Calculations on the initial uptake of HfCl4 after the inhibitor benzenethiol (100 Pa; a layer with a one-molecule gap in each cell wherever it stays) on bare W(110) against amorphous Si3N4 having 4.3 NH2 and 4.3 NH sites per nm² (precursor at 10 Pa) with transition-state theory on rev-vdW-DF2//r²SCAN+rVV10 (no better than guessing on published processes) (remark: this method missed its lab check on sticking probabilities; first steps on ideal surfaces, not a film's selectivity; one patch of a glass that a learned potential made; the slab has a lower form; this approach missed its lab check on selectivity; uptake on Si3N4 may be too high; uptake on W(110) may be too high) yield a log10 of the uptake selectivity for W(110) over Si3N4 (ratio of rates) at 150 °C of 0.0, a log10 of the uptake selectivity for W(110) over Si3N4 (ratio of rates) at 250 °C of 0.0 and a log10 of the uptake selectivity for W(110) over Si3N4 (ratio of rates) at 350 °C of 0.0.